Simulation summary

GGA-PBEsol predicts that Ta3RuN4 (space group P-3m1) (remark: without LO-TO splitting) has a top zone-centre optical mode of 588 1/cm. HSE gives tetragonal LaCuAl2Ga (space group I4mm, #107) (remark: without LO-TO splitting) a top zone-centre optical mode of 285 1/cm. r²SCAN gives tetragonal TaCo3Zn2 (space group P4/mmm, #123) (remark: doubtful; without LO-TO splitting) a top zone-centre optical mode of 229 1/cm. r²SCAN gives orthorhombic MnIrPtAu (space group Pmmm, #47) (on the lattice of TiIrPtAu) (remark: without LO-TO splitting) a top zone-centre optical mode of 197 1/cm. GGA-PBEsol predicts that tetragonal PdRh2Ga3 (space group P4/mmm, #123) (remark: without LO-TO splitting) has a top zone-centre optical mode of 232 1/cm. GGA-PBEsol gives WMnNiAl (space group F-43m) (remark: without LO-TO splitting) a top zone-centre optical mode of 330 1/cm. r²SCAN gives orthorhombic Ga2BiSbO8 (space group Cmmm, #65) (remark: without LO-TO splitting) a top zone-centre optical mode of 760 1/cm. GGA-PBEsol predicts that cubic W2VMo (space group Fm-3m, #225) (on the lattice of Nb2VMo) (remark: without LO-TO splitting) has a top zone-centre optical mode of 265 1/cm.